Relaxed structures from a DFT study of interstitial Cu at the Sb core of the 30° Shockley partial in AlSb (F-43m)

They can include metastable forms and reference structures, such as a clean host or a free molecule. Learned potentials proposed many of the starting structures, and made any amorphous part.

The defect in the dipole's cell (Al288CuSb288, charge +1), relaxed in r2SCAN:
577
Lattice="23.3494 -21.4254 1.0394 22.1577 21.4254 -0.9375 0 0 17.4789" pbc="T T T"
Sb 13.613 10.255 -0.4
Al 16.156 11.135 -0.264
Al 31.284 11.13 -0.333
Sb 18.73 6.687 -0.212
Sb 26.306 6.664 -0.18
Al 28.821 7.543 -0.241
Al 21.259 7.565 -0.177
Sb 21.229 10.239 -0.191
Sb 28.786 10.218 -0.247
Al 23.753 11.123 -0.188
Sb 16.186 13.816 -0.235
Al 18.725 14.701 -0.158
Al 26.27 14.692 -0.184
Al 18.802 4.016 -0.14
Al 26.383 3.991 -0.119
Sb 23.756 13.799 -0.147
Sb 18.792 17.377 -0.064
Sb 26.299 17.367 -0.096
Al 24 0.433 0.039
Al 16.576 0.464 0.046
Al 21.328 18.286 -0.037
Sb 14.12 -0.481 0.135
Al 14.145 -3.16 0.296
Al 29.27 -3.12 0.253
Sb 31.912 -7.558 0.421
Sb 34.465 -3.909 0.415
Al 11.684 -6.862 0.5
Al 34.445 -6.612 0.523
Sb 11.715 -4.234 0.507
Sb 9.137 -7.635 0.636
Al 6.635 -3.133 0.763
Al 37.026 -3.066 0.909
Sb 6.695 -0.445 0.929
Al 4.245 0.495 1.044
Sb 44.901 -0.46 1.166
Al 42.401 0.449 1.232
Sb 4.608 3.149 1.32
Sb 37.195 -0.406 1.366
Al 7.176 4.019 1.394
Sb 7.238 6.697 1.495
Al 37.581 4.073 1.615
Sb 37.623 6.736 1.654
Al 9.79 7.554 1.702
Sb 12.441 3.084 1.824
Sb 35.073 3.255 1.807
Al 32.584 7.595 1.799
Sb 32.568 10.259 1.818
Al 12.345 11.176 1.76
Sb 14.912 6.689 1.867
Sb 30.091 6.666 1.934
Sb 17.431 10.25 1.935
Al 27.529 11.106 1.944
Sb 10.439 -0.656 1.995
Al 14.97 4.013 1.952
Al 30.157 3.989 2.002
Sb 22.524 6.672 2.016
Al 17.449 7.573 1.959
Al 25.045 7.553 2.004
Sb 25.011 10.229 1.994
Al 19.964 11.132 1.991
Sb 19.98 13.809 2.031
Sb 27.52 13.782 1.987
Al 22.505 14.702 2.048
Sb 32.741 -0.456 2.118
Sb 20.075 3.117 2.068
Sb 27.65 3.101 2.068
Al 22.598 3.999 2.08
Sb 22.56 17.377 2.142
Al 25.08 18.287 2.116
Sb 25.3 -0.461 2.219
Al 20.239 0.449 2.243
Al 27.812 0.429 2.18
Al 12.824 0.461 2.249
Sb 17.73 -0.446 2.291
Sb 20.403 -18.297 2.396
Al 22.921 -17.388 2.359
Sb 22.993 -14.713 2.442
Al 22.99 -6.686 2.45
Sb 22.927 -4.014 2.375
Al 17.881 -3.117 2.402
Al 25.451 -3.13 2.381
Al 17.974 -13.806 2.507
Al 25.52 -13.82 2.452
Sb 17.977 -11.133 2.535
Sb 25.546 -11.143 2.482
Al 28.079 -10.258 2.53
Al 20.495 -10.247 2.485
Sb 20.467 -7.574 2.467
Sb 28.072 -7.581 2.5
Al 15.423 -6.7 2.549
Sb 15.377 -4.028 2.496
Sb 30.564 -4.011 2.48
Al 33.092 -3.079 2.532
Al 30.605 -6.687 2.581
Al 10.408 -3.268 2.612
Al 35.056 0.715 2.617
Sb 33.166 -11.175 2.689
Al 12.936 -10.316 2.673
Sb 12.928 -7.651 2.701
Sb 35.717 -7.553 2.74
Al 7.838 -6.688 2.777
Sb 7.886 -4.048 2.907
Al 38.267 -6.699 2.979
Al 8.161 0.466 3
Sb 38.326 -4.02 3.069
Al 40.887 -3.142 3.169
Sb 3.082 -0.457 3.238
Al 0.587 0.461 3.301
Sb 41.154 -0.473 3.397
Al 38.655 0.397 3.502
Sb 8.501 3.089 3.562
Sb 38.805 3.098 3.75
Al 11.078 3.918 3.942
Sb 11.075 6.621 3.917
Al 36.37 7.591 3.861
Al 33.869 4.166 4.004
Sb 33.83 6.807 3.992
Al 13.61 7.559 4.029
Sb 13.612 10.253 3.971
Al 31.301 11.076 4.025
Al 28.827 7.542 4.123
Sb 28.784 10.217 4.12
Al 16.152 11.14 4.108
Sb 16.174 13.823 4.139
Sb 16.255 3.117 4.178
Sb 31.425 3.099 4.174
Al 18.792 4.005 4.234
Al 26.384 3.988 4.247
Sb 18.723 6.679 4.159
Sb 26.312 6.663 4.186
Al 21.254 7.561 4.194
Sb 21.23 10.237 4.177
Al 23.754 11.125 4.182
Sb 23.766 13.803 4.221
Al 18.714 14.702 4.218
Al 26.282 14.702 4.185
Al 31.521 0.403 4.328
Sb 23.871 3.105 4.274
Sb 18.772 17.378 4.318
Sb 26.336 17.379 4.272
Al 21.306 18.285 4.338
Sb 21.535 -0.453 4.416
Sb 29.019 -0.464 4.411
Al 24.04 0.436 4.395
Al 16.409 0.455 4.442
Sb 24.166 -18.287 4.538
Al 19.147 -17.401 4.597
Al 26.7 -17.38 4.553
Sb 26.781 -14.705 4.641
Al 21.733 -13.822 4.635
Sb 24.257 -7.579 4.643
Sb 19.149 -4.016 4.584
Sb 26.729 -4.023 4.589
Al 21.663 -3.123 4.551
Al 29.256 -3.125 4.63
Sb 13.875 -0.461 4.56
Sb 19.216 -14.72 4.673
Al 29.32 -13.82 4.709
Sb 21.751 -11.144 4.666
Sb 29.359 -11.138 4.729
Al 16.724 -10.26 4.734
Al 24.276 -10.254 4.664
Sb 16.693 -7.586 4.718
Al 19.212 -6.687 4.655
Al 26.787 -6.696 4.671
Al 14.099 -3.127 4.661
Sb 14.221 -11.175 4.824
Al 31.9 -10.249 4.849
Sb 31.917 -7.555 4.79
Al 11.634 -6.693 4.84
Sb 34.484 -3.907 4.78
Sb 9.083 -7.661 4.946
Al 34.452 -6.611 4.889
Sb 11.591 -4 4.889
Al 6.694 -3.141 5.143
Sb 6.975 -0.464 5.243
Al 35.116 0.713 5.232
Al 37.067 -3.1 5.258
Al 4.442 0.463 5.377
Sb 44.821 -0.459 5.561
Al 42.322 0.451 5.639
Sb 37.433 -0.474 5.715
Sb 4.639 3.133 5.68
Al 7.195 4.008 5.745
Sb 7.249 6.689 5.852
Al 37.609 4.072 5.956
Sb 37.633 6.734 6.025
Sb 35.118 3.23 6.133
Al 9.795 7.554 6.064
Al 12.344 11.178 6.13
Sb 12.399 3.053 6.218
Sb 14.899 6.668 6.242
Al 32.579 7.601 6.205
Sb 32.564 10.27 6.212
Al 14.947 3.986 6.331
Al 30.147 3.994 6.341
Sb 30.084 6.672 6.306
Al 17.439 7.562 6.329
Sb 17.427 10.241 6.301
Al 27.525 11.08 6.321
Sb 20.082 3.119 6.435
Sb 27.641 3.102 6.439
Al 22.603 3.998 6.449
Sb 22.525 6.67 6.384
Al 25.046 7.546 6.372
Sb 25.005 10.22 6.363
Al 19.962 11.126 6.359
Sb 19.982 13.803 6.395
Sb 27.494 13.753 6.362
Al 22.507 14.701 6.412
Sb 32.961 -0.395 6.472
Sb 22.565 17.376 6.5
Al 25.084 18.293 6.472
Sb 25.269 -0.464 6.611
Sb 17.762 -0.445 6.593
Al 27.77 0.429 6.582
Al 20.264 0.452 6.576
Al 22.908 -17.387 6.733
Sb 20.386 -18.295 6.77
Sb 22.987 -14.711 6.813
Al 25.514 -13.812 6.824
Sb 20.468 -7.574 6.843
Al 22.99 -6.688 6.823
Sb 15.378 -3.994 6.84
Sb 22.924 -4.016 6.752
Sb 30.59 -3.989 6.844
Al 17.894 -3.111 6.758
Al 25.446 -3.132 6.755
Al 12.667 0.437 6.804
Al 17.982 -13.808 6.873
Sb 17.983 -11.136 6.908
Sb 25.547 -11.135 6.852
Al 20.499 -10.247 6.857
Al 28.082 -10.249 6.902
Sb 28.081 -7.57 6.87
Al 30.618 -6.671 6.949
Al 15.48 -6.645 6.902
Al 33.123 -3.044 6.889
Al 12.941 -10.346 7.014
Sb 12.975 -7.666 7.013
Sb 33.168 -11.176 7.057
Sb 35.713 -7.551 7.113
Cu 10.392 -7.211 7.146
Al 7.813 -6.755 7.222
Al 10.373 -3.279 7.194
Sb 7.859 -4.1 7.315
Al 38.26 -6.694 7.361
Sb 38.307 -4.014 7.468
Sb 3.125 -0.449 7.53
Al 40.866 -3.132 7.552
Al 0.624 0.463 7.616
Al 8.003 0.493 7.556
Sb 10.37 -0.662 7.81
Sb 41.059 -0.456 7.821
Al 38.553 0.472 7.964
Sb 8.465 3.118 7.954
Sb 38.789 3.146 8.137
Al 36.367 7.595 8.229
Al 11.057 3.935 8.325
Al 33.867 4.043 8.348
Sb 11.066 6.632 8.289
Sb 13.613 10.254 8.339
Sb 33.854 6.718 8.355
Al 13.606 7.561 8.399
Al 31.291 11.09 8.413
Sb 16.277 3.12 8.545
Sb 31.39 3.127 8.534
Sb 18.73 6.688 8.528
Al 28.822 7.534 8.503
Sb 21.229 10.239 8.548
Sb 28.783 10.21 8.5
Al 16.155 11.135 8.476
Sb 16.185 13.815 8.504
Al 31.606 0.464 8.615
Sb 23.868 3.104 8.647
Al 18.803 4.017 8.6
Al 26.383 3.989 8.621
Sb 26.305 6.662 8.56
Al 21.26 7.565 8.563
Al 23.753 11.122 8.554
Sb 23.753 13.798 8.591
Al 18.723 14.701 8.582
Al 26.266 14.694 8.562
Sb 26.294 17.367 8.643
Sb 29.097 -0.454 8.745
Sb 18.791 17.377 8.676
Al 21.327 18.287 8.703
Sb 21.487 -0.451 8.798
Al 24 0.432 8.779
Al 16.578 0.466 8.787
Sb 24.175 -18.287 8.898
Al 26.71 -17.383 8.908
Al 21.649 -3.121 8.923
Sb 14.119 -0.473 8.878
Al 19.147 -17.395 8.977
Sb 19.215 -14.715 9.048
Sb 26.785 -14.708 9.001
Al 21.733 -13.82 9.007
Sb 21.755 -11.143 9.037
Al 24.279 -10.251 9.035
Sb 24.264 -7.576 9.012
Al 19.197 -6.685 9.023
Al 26.794 -6.69 9.039
Sb 19.132 -4.011 8.958
Sb 26.74 -4.015 8.956
Al 29.271 -3.12 8.993
Al 29.326 -13.831 9.072
Sb 29.36 -11.146 9.096
Al 16.713 -10.26 9.098
Sb 16.675 -7.583 9.092
Al 14.148 -3.149 9.051
Sb 14.199 -11.157 9.204
Al 31.899 -10.253 9.217
Sb 31.912 -7.558 9.161
Sb 34.465 -3.909 9.155
Al 11.734 -6.853 9.309
Al 34.445 -6.612 9.263
Sb 11.717 -4.227 9.253
Sb 9.124 -7.663 9.421
Al 6.629 -3.133 9.511
Al 37.026 -3.066 9.649
Sb 6.695 -0.445 9.67
Al 4.244 0.495 9.784
Sb 44.901 -0.459 9.906
Al 42.4 0.449 9.971
Sb 37.195 -0.406 10.106
Sb 4.609 3.149 10.06
Al 7.177 4.017 10.133
Sb 7.238 6.696 10.234
Al 37.581 4.072 10.357
Sb 37.624 6.735 10.399
Al 9.789 7.554 10.441
Sb 35.073 3.256 10.55
Al 32.584 7.598 10.546
Al 12.345 11.176 10.5
Sb 12.441 3.083 10.565
Sb 14.912 6.689 10.607
Sb 32.568 10.262 10.578
Sb 10.439 -0.659 10.735
Al 14.97 4.013 10.692
Al 30.157 3.99 10.744
Sb 30.091 6.667 10.679
Al 17.449 7.574 10.699
Al 25.046 7.553 10.746
Sb 25.012 10.229 10.734
Sb 17.431 10.25 10.674
Al 19.964 11.132 10.731
Al 27.53 11.106 10.694
Sb 27.521 13.782 10.721
Sb 20.075 3.117 10.808
Sb 27.65 3.102 10.809
Al 22.599 3.999 10.821
Sb 22.525 6.672 10.756
Sb 19.98 13.809 10.77
Al 22.505 14.702 10.788
Sb 32.741 -0.455 10.859
Al 27.812 0.429 10.92
Sb 22.559 17.377 10.881
Al 25.079 18.288 10.858
Sb 25.3 -0.46 10.959
Sb 17.731 -0.445 11.032
Al 20.24 0.45 10.983
Al 12.824 0.461 10.996
Sb 20.403 -18.296 11.136
Al 22.921 -17.388 11.098
Sb 22.928 -4.013 11.115
Al 17.882 -3.116 11.145
Al 25.451 -3.13 11.12
Sb 22.993 -14.713 11.181
Al 17.974 -13.806 11.245
Al 25.52 -13.82 11.191
Sb 25.546 -11.143 11.222
Al 20.496 -10.247 11.223
Sb 20.467 -7.574 11.205
Sb 28.071 -7.581 11.24
Al 22.99 -6.686 11.187
Sb 15.379 -4.027 11.243
Sb 30.564 -4.011 11.22
Sb 17.978 -11.133 11.273
Al 28.079 -10.258 11.269
Al 15.433 -6.7 11.295
Al 30.605 -6.687 11.321
Al 33.092 -3.079 11.271
Sb 33.166 -11.175 11.429
Al 12.939 -10.323 11.42
Al 10.407 -3.267 11.368
Al 35.056 0.715 11.357
Sb 12.944 -7.657 11.489
Sb 35.717 -7.553 11.479
Al 7.845 -6.694 11.625
Sb 7.885 -4.05 11.647
Al 38.267 -6.699 11.719
Al 8.16 0.466 11.741
Sb 38.326 -4.02 11.809
Al 40.887 -3.142 11.909
Sb 3.081 -0.456 11.977
Al 0.587 0.462 12.041
Sb 41.154 -0.473 12.137
Al 38.656 0.397 12.242
Sb 8.502 3.089 12.302
Sb 38.805 3.098 12.491
Al 36.369 7.598 12.604
Al 11.079 3.92 12.683
Al 33.868 4.171 12.746
Sb 11.075 6.622 12.656
Sb 33.829 6.812 12.738
Sb 13.613 10.253 12.71
Al 13.61 7.559 12.768
Al 16.153 11.141 12.848
Al 31.301 11.13 12.776
Sb 16.256 3.118 12.918
Sb 31.425 3.1 12.916
Sb 18.724 6.679 12.899
Sb 26.316 6.668 12.927
Al 21.255 7.562 12.934
Al 28.83 7.557 12.867
Sb 21.231 10.238 12.917
Sb 28.794 10.232 12.866
Al 23.755 11.126 12.923
Sb 16.175 13.824 12.879
Al 26.286 14.701 12.929
Sb 23.873 3.107 13.014
Al 18.793 4.005 12.974
Al 26.385 3.993 12.987
Sb 23.768 13.804 12.958
Al 18.715 14.702 12.958
Sb 26.34 17.38 13.01
Al 24.04 0.438 13.135
Al 31.519 0.404 13.069
Sb 18.773 17.378 13.058
Al 21.307 18.285 13.079
Sb 21.535 -0.452 13.156
Sb 29.018 -0.463 13.151
Al 16.41 0.456 13.184
Sb 24.166 -18.286 13.278
Al 19.147 -17.399 13.337
Al 26.7 -17.379 13.293
Sb 19.151 -4.016 13.325
Sb 26.729 -4.023 13.328
Al 21.663 -3.122 13.291
Sb 13.879 -0.463 13.303
Sb 19.215 -14.718 13.413
Sb 26.78 -14.705 13.38
Al 21.732 -13.821 13.374
Al 29.32 -13.819 13.448
Sb 21.749 -11.143 13.406
Al 24.274 -10.253 13.403
Sb 24.255 -7.578 13.382
Al 19.213 -6.687 13.394
Al 26.786 -6.696 13.41
Al 14.102 -3.13 13.417
Al 29.256 -3.125 13.37
Sb 29.359 -11.138 13.468
Al 16.723 -10.256 13.471
Sb 16.701 -7.585 13.463
Sb 31.917 -7.555 13.53
Sb 34.484 -3.907 13.519
Sb 14.219 -11.17 13.575
Al 31.9 -10.248 13.588
Al 11.625 -6.689 13.632
Al 34.452 -6.611 13.629
Sb 11.595 -3.995 13.636
Sb 9.133 -7.622 13.746
Al 6.699 -3.139 13.889
Al 37.067 -3.099 13.998
Sb 6.975 -0.461 13.983
Al 35.116 0.714 13.972
Al 4.443 0.464 14.116
Sb 44.821 -0.459 14.301
Al 42.322 0.452 14.378
Sb 4.639 3.134 14.419
Sb 37.432 -0.473 14.454
Al 7.195 4.01 14.484
Sb 7.249 6.691 14.591
Al 37.608 4.075 14.695
Sb 37.633 6.737 14.766
Al 9.795 7.555 14.803
Sb 35.118 3.231 14.872
Al 32.576 7.623 14.946
Al 12.345 11.179 14.869
Sb 12.4 3.055 14.958
Sb 14.899 6.669 14.981
Sb 30.086 6.677 15.046
Sb 17.428 10.241 15.041
Sb 32.563 10.286 14.953
Al 14.947 3.987 15.07
Al 30.147 4 15.08
Sb 22.527 6.671 15.123
Al 17.44 7.563 15.068
Al 25.047 7.551 15.111
Sb 25.009 10.225 15.102
Al 19.963 11.126 15.099
Al 27.524 11.106 15.06
Sb 19.985 13.803 15.135
Sb 27.514 13.777 15.1
Sb 32.961 -0.395 15.21
Sb 20.081 3.117 15.174
Sb 27.642 3.104 15.178
Al 22.603 3.999 15.189
Al 22.511 14.7 15.152
Sb 22.568 17.376 15.239
Al 25.088 18.291 15.212
Sb 17.761 -0.451 15.332
Al 20.262 0.449 15.315
Al 27.769 0.431 15.321
Sb 25.269 -0.463 15.35
Sb 20.385 -18.294 15.51
Al 22.908 -17.386 15.472
Sb 22.924 -4.015 15.491
Al 17.883 -3.121 15.498
Al 25.445 -3.132 15.494
Al 12.667 0.439 15.544
Sb 22.987 -14.71 15.553
Al 17.981 -13.804 15.613
Al 25.513 -13.811 15.563
Sb 17.98 -11.132 15.649
Sb 25.546 -11.135 15.591
Al 20.496 -10.246 15.597
Al 28.081 -10.249 15.642
Sb 20.467 -7.573 15.584
Sb 28.08 -7.57 15.609
Al 15.428 -6.706 15.646
Al 22.989 -6.688 15.563
Sb 15.382 -4.034 15.58
Sb 30.59 -3.989 15.583
Al 33.123 -3.044 15.628
Al 30.617 -6.671 15.688
Sb 33.168 -11.175 15.796
Al 12.934 -10.297 15.751
Sb 12.927 -7.634 15.751
Sb 35.713 -7.55 15.852
Al 10.373 -3.271 15.936
Al 7.86 -6.762 15.955
Al 38.26 -6.693 16.1
Sb 7.865 -4.103 16.053
Sb 38.307 -4.013 16.207
Al 40.866 -3.132 16.292
Sb 3.125 -0.45 16.269
Al 8.004 0.498 16.297
Al 0.625 0.463 16.356
Sb 10.371 -0.655 16.55
Sb 41.059 -0.456 16.56
Al 38.553 0.472 16.703
Sb 8.465 3.123 16.694
Sb 38.789 3.146 16.875
Sb 11.066 6.634 17.029
Al 36.364 7.606 16.966
Al 11.057 3.937 17.063
Al 33.867 4.047 17.085
Sb 33.854 6.72 17.088
Al 13.606 7.562 17.138
Sb 16.277 3.119 17.284
Sb 31.39 3.128 17.271
Al 31.606 0.465 17.353
Sb 23.868 3.104 17.387
Sb 21.487 -0.451 17.537
Sb 29.097 -0.454 17.484
Sb 24.176 -18.287 17.637
Al 26.71 -17.382 17.648
Al 19.147 -17.393 17.716
Sb 26.785 -14.707 17.74
Al 21.732 -13.819 17.747
Sb 19.132 -4.012 17.696
Sb 26.74 -4.015 17.695
Al 21.648 -3.121 17.662
Sb 19.214 -14.714 17.787
Al 29.326 -13.83 17.811
Sb 21.754 -11.142 17.777
Sb 29.36 -11.146 17.835
Al 16.709 -10.256 17.84
Al 24.278 -10.251 17.775
Sb 16.679 -7.582 17.833
Sb 24.263 -7.575 17.753
Al 19.196 -6.685 17.765
Al 26.793 -6.69 17.779
Sb 14.194 -11.146 17.933
Al 31.899 -10.252 17.956
